Simulation summary

- MgTi<sub>2</sub>Pd<sub>8</sub> (C2/m): r2SCAN N(E<sub>F</sub>) 0.62 per eV per atom
- HfRuC (P-62m): r2SCAN N(E<sub>F</sub>) 0.43 per eV per atom
- Ba<sub>2</sub>Zn<sub>3</sub>Ga (Fmmm): r2SCAN N(E<sub>F</sub>) 0.92 per eV per atom
- Bi<sub>12</sub>NbO<sub>20</sub> (I23): r2SCAN N(E<sub>F</sub>) 0.15 per eV per atom